V<sub>2</sub>OTeI<sub>2</sub> (space group P4mm) (at 8 GPa) was studied in rev-vdW-DF2, where its DOS within ~0.2 eV of E<sub>F</sub> equals 0.661 states/eV per atom.
Within DFT (PBE), InAlPAs (space group Pmm2) is found to have an average volume per atom of 25.2 Å^3/atom.
Within DFT (PBEsol), the Ba-Sr-Mg-Bi compound BaSrMg<sub>4</sub>Bi<sub>4</sub> (space group P-3m1) (+1.2% uniaxial strain along [1-100]) is found to have a conduction-band effective mass of 0.03 m₀.
the Ni-Ag compound NiAg (space group R-3m) was studied in PET-OMat-S (machine-learned potential), where its incompressibility equals 134 GPa.
the Fe-Co-Ni compound Fe<sub>3</sub>Co<sub>3</sub>Ni<sub>2</sub> (space group Pmmm) (at 6 GPa) was studied in PET-OMat-S (machine-learned potential), where its average volume per atom equals 10.1 Å^3/atom.
Within DFT (PBE), the Fe-Co-Ni-Au compound FeCo<sub>2</sub>Ni<sub>4</sub>Au (space group Pmm2) (remark: doubtful: it includes the strain energy of another functional's geometry) is found to have a formation energy of 0.06 eV atom⁻¹.
BiInO3 (space group Pnma) (+2% biaxial strain in the (001) plane) was studied in DFT (PBE), where its longest Bi bond length in the first coordination shell equals 2.289 angstrom and its lattice strain perpendicular to the (001) planes equals -1.816 %.
Within hybrid DFT (HSE06), 4H-SiC (space group P6<sub>3</sub>mc) (at 15 GPa) is found to have a computed direct band gap of 4.467 eV. In experiments on SiC (3C, F-43m) at ambient pressure, the smallest direct gap is 5.8 eV (X5v-X1c critical point transition, assigned with band calculation, reflectivity).